Calculated properties

Compound, Symmetry, Functional, Volume [Å³/atom]
Li4CuTiSi2O9, P4mm, r2SCAN, 10.6
NaMgSiF₇, Imma, r2SCAN, 12.7
InMoN₂, P4₂/mmc, r2SCAN, 16.2
AlRuVO₅, P2/c, r²SCAN+U, 9.6